Bi3Nb2O11SrTeY (space group P21, No. 4) (gap: HSE06, wavelength: 248, period: 100, width: 30, height: 150) was studied in r²SCAN with the gap of HSE06, with independent particles, where its real part of the film's complex refractive index at 248 nm equals 2.64 and its film extinction coefficient at 248 nm equals 1.64.